At the HSE06 level, an O dangling bond (backed by one Si) with added H near the interface of SiO2 on Si(110) (model 2) (3.6 Å into the amorphous SiO2 from interface 2) (remark: one site in one model; a lower structure may be missing; this method missed its lab check) shows a H binding energy (positive if bound) relative to interstitial H 4.1 Å into amorphous SiO₂, Fermi level at the VBM of Si of 3.58 eV, a H dissociation energy to an interstitial site 4.1 Å into a-SiO₂, EF at the silicon midgap (positive if bound) of 3.58 eV and an Eb,H (positive if bound) w.r.t. interstitial H 4.1 Å into amorphous SiO₂ at EF = EC(Si) of 3.40 eV.